Calculated properties

TiSi₂(001) (Strukturbericht C54, clean surface), Si atom (bonded to O and 3 C) of intact adsorbed SiMe3(OMe), surface coverage 0.64 nm⁻² by r2SCAN ΔSCF on r2SCAN+rVV10 geometries (remark: its lab check passed, but had no case like this; the thin slab distorts; the surface is metastable, as it has a lower form; at best metastable, as a reacted form is lower; a bond of the surface opens) => initial-state Si 2p3/2 chemical shift referenced to the substrate signal 1.26 eV
hydroxylated (0001) slab of hexagonal La₂O₃ (OH coverage: 10.0 nm⁻²), Si atom (in Cl5Si2; bonded to 2 Cl and Si, and to O of the surface) of the adsorbed product of the step O-H* + Si2Cl6 → O-Si(SiCl3)Cl2* + HCl (SiCl3 = trichlorosilyl), surface coverage 0.83 nm⁻² by r2SCAN ΔSCF on r2SCAN+rVV10 geometries (remark: not checked against measurements; one of several forms of this termination; the surface is metastable, as it has a lower form; the product may have lower forms) => initial-state Si 2p3/2 CLS vs. Si with 3 Cl and one Si as nearest neighbors in Si₂Cl₆ vapor -2.79 eV